Calculated properties

With r²SCAN+rVV10, we obtain for a surface Pt atom (bonded to 9 Pt, and to N of the adsorbate; 0.2 Å above the adsorbate-free surface's top heavy atom; one of 2 alike) beside intact adsorbed SiMe2(NMe2)2 on pristine platinum (111) substrate (adsorption density 0.94 nm⁻²) a shortest bond length Pt-Pt of 2.80 Å, a longest bond length Pt-Pt of 2.90 Å and a bond length Pt-N (to the adsorbate) of 2.24 Å.